First-principles data

| Formula | Symmetry | Functional | Result |
|---|---|---|---|
| Sc-Ru-Pd-Sn compound Sc<sub>4</sub>RuPd<sub>2</sub>Sn | R-3m | r2SCAN meta-GGA | volume 18.6 Å³/atom |
| mercuric tellurite | P-1 | r2SCAN meta-GGA | nearest neighbours (Te–O) 1.87 Å; nearest neighbours (Hg–O) 2.07 Å |